Calculated properties

lithium hexafluorogermanate (No. 150)
functional: r²SCAN
remark: signs depend on the cell's orientation
linear electrooptic coefficient r11 (electronic only): 0.01 pm/V
linear electrooptic coefficient r41 (electronic only): 0.00 pm/V

zinc-blende beryllium polonide
functional: r²SCAN
remark: signs depend on the cell's orientation
linear electrooptic coefficient r41 (electronic only): -0.24 pm/V

AgCd2AlS4 (No. 121)
functional: r²SCAN
remark: signs depend on the cell's orientation
linear electrooptic coefficient r41 (electronic only): 1.23 pm/V
linear electrooptic coefficient r63 (electronic only): 1.19 pm/V

Pb3ZrTi2O9 (No. 8)
functional: r²SCAN
remark: signs depend on the cell's orientation
linear electrooptic coefficient r13 (electronic only): -1.06 pm/V
linear electrooptic coefficient r62 (electronic only): -1.36 pm/V
linear electrooptic coefficient r33 (electronic only): 1.38 pm/V
linear electrooptic coefficient r53 (electronic only): -0.22 pm/V
linear electrooptic coefficient r11 (electronic only): -1.32 pm/V
linear electrooptic coefficient r42 (electronic only): 0.91 pm/V

Bi4MgO8 (No. 1)
functional: r²SCAN
remark: signs depend on the cell's orientation
linear electrooptic coefficient r33 (electronic only): 2.09 pm/V
linear electrooptic coefficient r11 (electronic only): -2.40 pm/V
linear electrooptic coefficient r23 (electronic only): 1.49 pm/V
linear electrooptic coefficient r42 (electronic only): 1.28 pm/V
linear electrooptic coefficient r22 (electronic only): -3.37 pm/V
linear electrooptic coefficient r61 (electronic only): -1.23 pm/V

K2ThF6 (No. 189)
functional: r²SCAN
remark: signs depend on the cell's orientation
linear electrooptic coefficient r11 (electronic only): 0.34 pm/V

SnSb2Se5 (P1)
functional: r2SCAN and r2SCAN+rVV10
remark: signs depend on the cell's orientation
linear electrooptic coefficient r23 (electronic only): 2.87 pm/V
linear electrooptic coefficient r33 (electronic only): 2.01 pm/V
linear electrooptic coefficient r42 (electronic only): 2.12 pm/V
linear electrooptic coefficient r11 (electronic only): -1.25 pm/V
linear electrooptic coefficient r21 (electronic only): 0.09 pm/V
linear electrooptic coefficient r43 (electronic only): 1.84 pm/V

Ag2BeGeSe4 (No. 82)
functional: r²SCAN
remark: signs depend on the cell's orientation
linear electrooptic coefficient r41 (electronic only): -4.13 pm/V
linear electrooptic coefficient r63 (electronic only): -4.03 pm/V
linear electrooptic coefficient r13 (electronic only): -2.89 pm/V
linear electrooptic coefficient r51 (electronic only): -2.96 pm/V

ordered Ga0.25Al0.75As (No. 215)
functional: r²SCAN
remark: signs depend on the cell's orientation
linear electrooptic coefficient r41 (electronic only): -2.01 pm/V

YAlSe3 (No. 6)
functional: r2SCAN and r2SCAN+rVV10
remark: signs depend on the cell's orientation
linear electrooptic coefficient r11 (electronic only): -0.15 pm/V
linear electrooptic coefficient r31 (electronic only): 0.32 pm/V
linear electrooptic coefficient r21 (electronic only): -0.02 pm/V
linear electrooptic coefficient r13 (electronic only): 0.52 pm/V
linear electrooptic coefficient r51 (electronic only): 0.46 pm/V
linear electrooptic coefficient r33 (electronic only): -0.90 pm/V

LaAl3(BO3)4 (No. 155)
functional: r²SCAN
remark: signs depend on the cell's orientation
linear electrooptic coefficient r11 (electronic only): -0.64 pm/V
linear electrooptic coefficient r41 (electronic only): 0.00 pm/V

HfTi2Ni4Sb4 (No. 121)
functional: r²SCAN
remark: signs depend on the cell's orientation
linear electrooptic coefficient r41 (electronic only): 0.65 pm/V
linear electrooptic coefficient r63 (electronic only): 0.64 pm/V

wurtzite-derived Mg2SbN3 (No. 36)
functional: r²SCAN
remark: signs depend on the cell's orientation
linear electrooptic coefficient r33 (electronic only): -0.17 pm/V
linear electrooptic coefficient r23 (electronic only): 0.13 pm/V
linear electrooptic coefficient r42 (electronic only): 0.12 pm/V
linear electrooptic coefficient r51 (electronic only): 0.68 pm/V
linear electrooptic coefficient r13 (electronic only): 0.75 pm/V

Pb2ZrTiO6 (P4mm)
functional: r²SCAN
remark: signs depend on the cell's orientation
linear electrooptic coefficient r51 (electronic only): 1.38 pm/V
linear electrooptic coefficient r13 (electronic only): 1.30 pm/V
linear electrooptic coefficient r33 (electronic only): -0.05 pm/V

Ga2AlAsSe3 (No. 8)
functional: r2SCAN and r2SCAN+rVV10
remark: signs depend on the cell's orientation
linear electrooptic coefficient r42 (electronic only): 2.32 pm/V
linear electrooptic coefficient r23 (electronic only): 2.26 pm/V
linear electrooptic coefficient r31 (electronic only): 1.82 pm/V
linear electrooptic coefficient r53 (electronic only): 1.85 pm/V
linear electrooptic coefficient r11 (electronic only): -2.05 pm/V
linear electrooptic coefficient r33 (electronic only): -1.17 pm/V

Ta12MoO33 (No. 5)
functional: r²SCAN
remark: signs depend on the cell's orientation
linear electrooptic coefficient r32 (electronic only): -0.13 pm/V
linear electrooptic coefficient r12 (electronic only): 0.13 pm/V
linear electrooptic coefficient r41 (electronic only): 0.02 pm/V
linear electrooptic coefficient r22 (electronic only): 0.00 pm/V
linear electrooptic coefficient r63 (electronic only): 0.02 pm/V
linear electrooptic coefficient r43 (electronic only): -0.13 pm/V